{"formula": "asymmetric 70.5° tilt grain boundary about [110], (0 0 1)/(-2 2 1) in bcc Mo", "xc": "r²SCAN + Landauer transport", "remark": "this method missed its lab check; a form of nearly equal energy has another resistance", "area-specific resistance [fΩ m²]": 0.876, "average probability that an electron coming from the (0 0 1) grain is reflected [%]": 52.7, "average probability that an electron coming from the (-2 2 1) grain is reflected [%]": 50.5, "conductance per area from the Landauer formula [×10¹⁵ S/m²]": 0.5892}
{"formula": "OH-terminated α-quartz SiO2(0001) with 9.7 OH nm⁻² as geminal silanols", "case": "N atom (in C12H31N4W; bonded to 2 C and W) of reacted W(NtBu)2(NMe2)2 (turned into C12H31N4W (with H from the slab, on O)), θ = 0.70 nm⁻²", "xc": "r²SCAN ΔSCF on r²SCAN+rVV10 geometries", "remark": "not checked against measurements; other products may be lower", "core-level N 1s binding-energy shift (relative to N bonded to 2 C and W in gaseous W(NtBu)2(NMe2)2) [eV]": -0.41, "initial-state part of the N 1s shift (relative to N bonded to 2 C and W in gaseous W(NtBu)2(NMe2)2) [eV]": 0.17, "final-state (screening) part of the N 1s shift (relative to N bonded to 2 C and W in gaseous W(NtBu)2(NMe2)2) [eV]": -0.58}
{"formula": "gas-phase reaction Si(CH3)3(OC(CH3)(CHC(CH3)(O))) → Si(CH3)3(OC(CH3)(CHCO)) + CH3", "xc": "a collision-limit estimate on PBE0-D3(BJ) with Lindemann falloff", "remark": "not checked against measurements", "log k upper limit (base 10, k in s⁻¹) at 300 °C and 100 Pa N2": -12.4}
{"formula": "isolated system of one neutral krypton atom and one neutral lutetium atom", "case": "zero of energy at infinitely separated atoms, lowest electronic state obtained", "xc": "scalar-relativistic MP2", "remark": "not checked against measurements", "V(r = 0.6 Å) [eV]": 1592.7, "V(r = 0.7 Å) [eV]": 887.1, "V(r = 0.8 Å) [eV]": 530.1, "V(r = 0.9 Å) [eV]": 331.6, "V(r = 1 Å) [eV]": 212.4, "V(r = 1.1 Å) [eV]": 139.4}
{"formula": "uncharged aqueous species [Cu(C2H4NO2)(OH)(H2O)2]", "case": "square pyramidal, doublet, ligand bound by 1 amine N and 1 carboxyl O; ligand, in any protonation state: glycinate", "xc": "ωB97M-V/SMD//B3LYP-D4 with no outer waters", "Wiberg bond index between Cu and the carboxyl O of the ligand": 0.20, "Wiberg bond order of the Cu–N(amine) bond": 0.24, "Cu–OH Wiberg bond index": 0.32, "smallest Cu–O(water) Wiberg bond index (WBI)": 0.05, "highest Wiberg bond index (WBI) between Cu and a coordinated water molecule": 0.14}
{"formula": "nickel disilicide", "sg": "Fm-3m, cubic", "case": "freestanding 1.24-nm-thick (111)-oriented thin film, 12 atomic layers thick, terminated on each side by Si 0.78 Å above the next Ni plane before relaxation, ordered top-side Cl adsorption at 8×10¹⁴ atoms/cm², [10-1] transport at 300 K", "xc": "PBEsol on rescaled r²SCAN geometries", "remark": "not checked against measurements", "width-normalised Sharvin conductance GSh/W [G₀/nm]": 7.11, "ballistic electrical conductance divided by cross-section area [×10¹⁵ S/m²]": 0.442, "ballistic conductance per unit area relative to bulk": 0.757, "σ/σ_bulk (same constant τ)": 0.670, "ballistic conductance normalised by that of the bare film for the same transport direction": 0.847}
{"formula": "amorphous InGaZnO4 (cooled at 3 K/ps)", "case": "O atom (neighbours Ga at 1.82 Å (which has 4 O), Zn at 1.89 Å (3 O), In at 2.23 Å (6 O); 2.67 Å from the defect) at an O vacancy (charge 0; the missing O was bonded to 1 Ga and 2 Zn; nearest metals Zn at 1.5 Å, Ga at 1.7 Å, Zn at 1.9 Å, Zn at 3.2 Å and Zn at 3.5 Å)", "xc": "r²SCAN ΔSCF", "remark": "not checked against measurements; a learned potential made the glass", "O 1s binding energy relative to the average for oxygen in the defect-free film [eV]": -0.20}
{"formula": "isolated system of one neutral lithium atom and one neutral potassium atom", "case": "in the lowest electronic state located", "xc": "scalar-relativistic r²SCAN", "ΔE from the lowest to the next-lowest electronic configuration found at R = 0.8 Å [eV]": 0.82, "ΔE from the lowest to the next-lowest electronic configuration found at R = 0.9 Å [eV]": 0.99, "ΔE from the lowest to the next-lowest electronic configuration found at R = 1 Å [eV]": 0.94, "ΔE from the lowest to the next-lowest electronic configuration found at R = 1.1 Å [eV]": 0.81, "ΔE from the lowest to the next-lowest electronic configuration found at R = 1.2 Å [eV]": 0.68, "ΔE from the lowest to the next-lowest electronic configuration found at R = 1.3 Å [eV]": 0.56}
{"formula": "β-Si3N4(0001) (clean surface)", "case": "etch step CH2F2(g) → CH2F (on 1 N) + F (on 1 Si) (CH2F2 breaking its C-F bond), cell area 1.50 nm²", "xc": "r²SCAN+rVV10", "remark": "the surface is metastable, as it has a lower form", "highest occupied orbital energy of the initial slab on the absolute vacuum scale [eV]": -6.21, "E_LUMO (slab, before reaction, vs. vacuum) [eV]": -3.33, "Δμz per cell (TS − initial surface, z pointing out of the surface) [e Å]": 0.42}
{"formula": "aluminium nitride", "sg": "P63mc, hexagonal", "case": "N recoil, WZ, PKA coordinated by 4 Al, 192 atoms, 0 K, [-0.79 -0.21 1 -0.34] recoil, 40° to a PKA→bonded neighbor vector, impact parameter b = 1.2 Å for Al 1.5 Å downrange, single run, E_PKA = 29.7 eV", "xc": "HSE06 on r²SCAN geometries", "remark": "not checked against measurements", "stored energy of the relaxed damage [eV]": 9.14}
{"formula": "CH4 adsorbed on Si/Ti-terminated C54-TiSi2(131) (axes a < b < c)", "xc": "optB88-vdW//rev-vdW-DF2", "remark": "the same calculation in rev-vdW-DF2 missed its lab check on binding energies", "ΔG of adsorption at 200 °C and a pressure of 10 Pa, harmonic adsorbate model [eV]": 0.51, "ΔG of adsorption at 300 °C and a pressure of 10 Pa, harmonic adsorbate model [eV]": 0.70, "ΔG of adsorption at 400 °C and a pressure of 10 Pa, harmonic adsorbate model [eV]": 0.89}
{"formula": "amorphous In-Ga-Zn oxide (In:Ga:Zn = 3:1:2)", "case": "O atom (bonded to 1 In and 3 Zn; 3.78 Å from the defect) at interstitial H (charge -1; as H on metal; nearest metals Ga at 1.6 Å, In at 2.2 Å, Zn at 3.2 Å, Zn at 3.3 Å and Zn at 3.3 Å)", "xc": "r²SCAN", "remark": "not checked against measurements; a learned potential made the glass; usually not the lowest form at this charge; without the cell's charged background, about 0.2 eV higher per unit of positive charge; with the core hole its sign may differ", "initial-state O 1s core-level shift (CLS) from the mean O binding energy in the defect-free film [eV]": -0.18, "O 1s binding energy shift without final-state effects, relative to the same atom in the absence of the defect [eV]": -0.05}
{"formula": "HF-mediated Si–N bond cleavage in the Si(NH2)F2-NHSiH3 cluster model of SiN_x in water", "case": "3 added explicit waters, c(etchant) = 1 mol/L, along the associative path", "xc": "LC-ωPBE-D3(BJ)/SMD//B3LYP-D4", "remark": "this method missed its lab check; ωB97M-V's Si-N barriers are far below those from measured etch rates", "free energy of activation ΔG_act (25 °C, max. rise from reactants or any prior minimum) [kJ/mol]": 42.0, "log10 of the pseudo-first-order Eyring rate constant per bond in s⁻¹ at 25 °C and 1 mol/L etchant": 5.4}
{"formula": "gas-phase dissociative electron attachment e⁻ + WEtF5 → WEtF4⁻ + F", "xc": "r²SCAN-D4//ωB97X-D3(BJ)", "remark": "not checked against measurements", "0 K thermochemical limit for the reaction [eV]": 2.99}
{"formula": "Zr(NMe2)4 adsorbed on amorphous Al2O3 with 7.2 F per nm²", "case": "coverage 0.45 per nm², intact", "xc": "r²SCAN+rVV10", "remark": "one small patch, and a learned potential made the glass; the surface is metastable, as it has a lower form; a bond of the surface opens", "net atoms-in-molecules (Bader) charge on the adsorbate [e]": 0.11, "change in vacuum level on adsorption [eV]": -1.15}
{"formula": "Ti adatom on freestanding N-doped divacancy graphene with 4 N atoms substituted at the vacancy edge", "xc": "rev-vdW-DF2 on r²SCAN+rVV10 geometries", "remark": "not checked against measurements; leaving the opening costs more", "energy barrier for passing through the monolayer from the landing site [eV]": 0.45}
{"formula": "clean c-TaN(100) with a distorted structure", "case": "C atom (in C3H9Si; bonded to 3 H and Si; C-Si 1.89 Å; one of 2 alike) of reacted SiMe3Cl (split into C3H9Si (on Ta) and Cl (on Ta)), θ = 0.65 nm⁻²", "xc": "RPBE ΔSCF on r²SCAN+rVV10 geometries", "remark": "its lab check passed, but had no case like this; the thin slab distorts; the surface is metastable, as it has a lower form; the slab is probably too thin, so it may be 0.4 eV off; other products may be lower", "C 1s XPS peak position on a Fermi-referenced binding-energy scale calibrated with one measured line [eV]": 284.15}
{"formula": "ScAgSn", "sg": "P-62m, hexagonal", "case": "after r2SCAN structural relaxation", "xc": "PBEsol", "ρ₀λ product along a (constant mean free path approximation) [×10⁻¹⁶ Ω m²]": 86.5, "ρ₀λ product along c (constant mean free path approximation) [×10⁻¹⁶ Ω m²]": 38.8, "resistivity times electron mean free path (same λ for all states, from the directional mean of the conductivity) [×10⁻¹⁶ Ω m²]": 61.4}
{"formula": "bare (110)-oriented tantalum surface", "case": "ordered monolayer of the phosphonic acid C6H7O3P (R-PO(OH)2 → RPO3H* + ½ H2, R = phenyl), coverage 4.35 molecules nm⁻², 2 per surface cell", "xc": "rev-vdW-DF2", "remark": "not checked against measurements", "SAM formation energy per molecule vs the unfunctionalized surface and gas-phase precursor (negative if exothermic) [eV]": -3.30, "area-normalised energy of reaction between the uncoated substrate and the vapour (negative when exothermic) [eV/nm²]": -14.3, "work function of the bare surface [eV]": 4.98}
{"formula": "Ru (0001), bare", "case": "acetone adsorbed, surface cell area 1.01 nm²", "xc": "optB88-vdW//r²SCAN+rVV10", "remark": "not checked against measurements", "non-dissociative adsorption energy (negative if bound) [eV]": -1.05}
{"formula": "polar orthorhombic HfO2 (space group 29) with cation-site Nd at 6.25% and compensating O vacancies on 1.56% of the O sublattice", "case": "one Hf30Nd2O63 quasi-random supercell as a single-domain (111) film, equibiaxial strain of -2%, Voigt axes set with 1 on the long axis and 3 on the polarization vector counted from the fluorite structure", "xc": "r²SCAN+rVV10", "remark": "not checked against measurements", "elastic stiffness constant C44 [GPa]": 91, "elastic stiffness constant C55 [GPa]": 86, "elastic stiffness constant C66 [GPa]": 124}
{"formula": "added Y atom in a-Si4O5N2", "case": "averaged over the lowest-energy site in each cell", "xc": "DD-PBE0 on r²SCAN geometries", "remark": "not checked against measurements; a learned potential made the glass", "transition level ε(3+/+) measured from the VBM [eV]": 2.69}
{"formula": "CH2(a) → CH(a) + H(a) on CoAl(110)-Al/Co", "xc": "RPBE//rev-vdW-DF2", "remark": "not checked against measurements", "reaction energy for separately adsorbed reactants and products [eV]": -0.62}
{"formula": "Si28B24N54C8H10 model of amorphous SiBCN with 8 at.% hydrogen", "case": "one N2 molecule", "xc": "PBE0-D3(BJ) on r²SCAN+rVV10 geometries", "remark": "not checked against measurements; the glass is a bond-switching model; for the intact gas, which may also react with the glass; in some cells what the saddle joins is unconfirmed, or the top is approximate, as no saddle converged, or counted from a lower form of the glass", "energy barrier for permeation from the gas phase to the highest saddle point on the most favourable path through the glass, median across 5 simulation cells [eV]": 1.23}